{"compound": "a 5-layer stack of MoSe2 in AbA BcB CaC BcB AbA stacking", "system": "sites lettered from the bottom, anions in capitals", "method": "r²SCAN+rVV10", "lattice constant (fixed at the lone layer's) [Å]": 3.302, "electrostatic potential step (vacuum above minus below) [mV]": 0.0, "out-of-plane 2D polarization (positive upward) [pC/m]": 0.000}